InGaZnO<sub>4</sub> (amorphous, quench rate = 3 K/ps), Ga atom (bonded to 4 O; 2.60 Å from the defect) at an O vacancy (charge +2; the missing O was bonded to 2 In and 1 Ga; nearest metals In at 2.5 Å, In at 2.6 Å, Ga at 2.6 Å, Ga at 3.2 Å and Zn at 3.2 Å) / r2SCAN (remark: such values missed their lab check; a learned potential made the glass) / quadrupole coupling C_Q of ⁷¹Ga -28.8 MHz / field-gradient asymmetry η 0.33